Calculated properties

| formula | case | functional | remark | s-projected atomic spin population (PAW sphere) [electrons] | spin-up minus spin-down p occupancy of the atom's PAW sphere [electrons] | d-orbital spin population in the atom's PAW sphere [electrons] |
|---|---|---|---|---|---|---|
| low-density amorphous InGaZnO$_{4}$ (4.75 g/cm³) | Zn atom (neighbours O at 1.92, 1.94, 1.95 and 2.25 Å; H at 1.78 Å; nearest metal Zn at 2.92 Å; 1.78 Å from the defect) at interstitial H (charge 0; as H on metal; nearest metals Zn at 1.8 Å, Zn at 1.8 Å, In at 2.7 Å, Ga at 2.9 Å and In at 3.1 Å) | HSE06 on r2SCAN geometries | a learned potential made the glass; the structure isn't a minimum in HSE06; this form is never the stable one in HSE06 | -0.014 | -0.002 | 0.073 |
| a-In–Ga–Zn–O with cation ratio In:Ga:Zn = 2:1:3 | Zn atom (neighbours O at 1.92, 1.93, 1.99 and 2.14 Å; H at 1.88 Å; nearest metal Zn at 2.64 Å; 1.88 Å from the defect) at interstitial H (charge 0; as H on metal; nearest metals Zn at 1.6 Å, Zn at 1.7 Å, Zn at 1.9 Å, Zn at 3.2 Å and Zn at 3.2 Å) | HSE06 on r2SCAN geometries | a learned potential made the glass; the structure isn't a minimum in HSE06; this form is never the stable one in HSE06 | -0.005 | -0.003 | 0.025 |